* interfacial N dangling bond backed by three Ga, with H added, in HfO2/GaN(0001), at a depth of 1.3 Å in GaN, measured from interface 2 between its N face (000-1) and HfO2: DFT-r2SCAN (remark: one site in one model; the defect moves or rebonds away from this site; a lower structure may be missing; not checked against measurements) binding energy (positive if bound) relative to interstitial H 5.1 Å into the GaN (Fermi level at the VBM of GaN) 0.81 eV
* Mg on Ga's site with added H near the interface of Al2O3 on GaN(0001), at a depth of 6.2 Å in GaN, measured from interface 1 between its Ga face (0001) and Al2O3: DFT-r2SCAN (remark: one site in one model; not checked against measurements) binding energy (positive if bound) relative to interstitial H 5.1 Å into the GaN (Fermi level at the VBM of GaN) 0.82 eV, binding energy (positive if bound) relative to interstitial H 5.1 Å into the GaN (Fermi level at mid-gap of GaN) 0.82 eV, binding energy (positive if bound) relative to interstitial H 5.1 Å into the GaN (Fermi level at the CBM of GaN) 0.60 eV